compound & system & theory & remark & slab KE at t = 0.4 fs [eV] & slab KE at t = 2.2 fs [eV] & slab KE at t = 4.2 fs [eV] & slab KE at t = 6.3 fs [eV] & slab KE at t = 9 fs [eV] & slab KE at t = 11.2 fs [eV] \\
\hline
Si(100)-(2×1) with Cl-saturated dimers (1 Cl on each dimer Si) & one impact of a neutral 25 eV He atom, incident along the normal, aimed at a point 0.1 Å from the highest Si atom, on a line that passes 0.75 Å from Cl 1.9 Å above the top and 0.10 Å from Si at the top, slab at 0 K, depths below the host's highest atom, negative above it & r2SCAN molecular dynamics & one trajectory, not a mean & 0.00 & 0.00 & 0.01 & 0.24 & 1.88 & 2.82 \\